DFT results

## iridium dioxide (space group P4$_2$/mnm)
r2SCAN meta-GGA results
phonon-limited resistivity at 300 K: 8.5 μΩ cm
observed: resistivity = 49 μΩ cm (rutile, 300 K)

## PtSnSeS2 (space group C2/m), -1.5% biaxial strain in the (010) plane
r²SCAN+rVV10 results
volume: 23.9 Å³ per atom

## iridium platinum silicide (IrPt$_3$Si$_8$) (space group Pm-3m)
r²SCAN+rVV10 results
formation energy: -0.49 eV per atom

## tin germanide (SnGe) (space group C2/m)
optB86b-vdW results
theoretical band gap: 0.00 eV

## wolframite InTaO4 (space group P2/c), +2.25% shear strain between [100] and [010]
r2SCAN meta-GGA results
mean distance to the nearest neighbour: 1.959 Å
shortest distance from In to its first shell of neighbours: 2.116 Å
longest distance from In to its first shell of neighbours: 2.264 Å

## hafnium tin sulfide (HfSnS$_4$) (space group I-4)
PET-OMat-S (machine-learned potential) results
shear modulus (Hill average): 6.78 GPa
Young's modulus (Hill average): 16.61 GPa
elastic constant C11: 16.81 GPa
elastic constant C12: 1.24 GPa
elastic constant C13: 10.45 GPa
elastic constant C33: 23.71 GPa

## Cu2CdSiS2Te2 (space group C2), -2% uniaxial strain along [001]
DFT (PBEsol) results
remark: without LO-TO splitting
highest zone-center phonon: 462 cm⁻¹

## magnesium lanthanum nitride (MgLa$_3$N) (space group Pm-3m)
PBEsol+SOC results
volume: 26.5 Å³ per atom

## magnesium cadmium zinc telluride (MgCd$_2$Zn$_3$Te$_6$) (space group P3m1)
DFT (PBEsol) results
theoretical smallest direct gap: 0.852 eV

## Pt$_5$In intermetallic (space group P-62m), (0001) biaxial strain, ε$_∥$ = +1.6%, ε$_⊥$ = 0
DFT (PBEsol) results
theoretical band gap: 0.00 eV

## SiGe (space group Fmmm), at p = 2 GPa
Tersoff (force field) results
remark: doubtful: it relaxed to a cell whose proportions differ from the given one's by over 8%
lowest optical phonon at the zone centre (negative if imaginary): 199.8 cm⁻¹

## SiBr$_2$Cl (space group C2/m), at p = 0.5 GPa
evGW@r²SCAN results
theoretical smallest direct gap: 7.607 eV

## CaPtLi$_2$ intermetallic (space group P4/mmm)
DFT (PBEsol) results
remark: without LO-TO splitting
highest zone-center phonon: 399 cm⁻¹

## CuNiCo$_4$ intermetallic (space group F-43m), in the TiNiCo$_4$ lattice
DFT (PBEsol) results
lowest optical phonon at the zone centre (negative if imaginary): 59.31 cm⁻¹

## MgCuZn intermetallic (space group Imma)
MACE-MPA-0 (machine-learned potential) results
formation energy: -0.19 eV per atom

## WMo2 (space group Cmcm)
r2SCAN meta-GGA results
phonon-limited resistivity at 300 K: 5.9 μΩ cm

## calcium rhodium gallium germanide (CaRh$_2$GaGe) (space group I4mm)
r2SCAN meta-GGA results
phonon-limited resistivity at 300 K: 16.9 μΩ cm

## strontium bismuth oxide (Sr$_2$Bi$_2$O$_7$) (space group Imma), uniaxial strain ε = -2.4% along [001]
optB88-vdW results
remark: doubtful: the gap is so narrow that the bands may be crossed or inverted
theoretical smallest direct gap: 0.282 eV

## chalcopyrite magnesium silicon nitride, uniaxial strain ε = +3% along [110]
DFT (PBEsol) results
energy relative to the unstrained cell: 5.028 meV/atom
uniaxial stress, positive in tension: 5.081 GPa

## barium magnesium antimonide (BaMgSb) (space group I4/mmm)
PET-OMat-S (machine-learned potential) results
formation energy: -0.70 eV per atom

## TaMn$_2$ intermetallic (space group I4/mmm)
DFT (PBEsol) results
remark: without LO-TO splitting
highest zone-center phonon: 303 cm⁻¹

## NaLiMg2B2N4 (space group C222)
BLYP results
electron effective mass: 0.48 electron masses

## gallium aluminum nitride (GaAl$_2$N$_3$) (space group P6$_3$mc), biaxial ε$_∥$ = +1%, (0001) plane
r2SCAN meta-GGA results
energy relative to the unstrained cell: 2.950 meV/atom
mean in-plane stress, positive in tension: 4.610 GPa

## In3AlSb2As2 (space group Pmm2)
r²SCAN+SOC results
formation energy: -0.32 eV per atom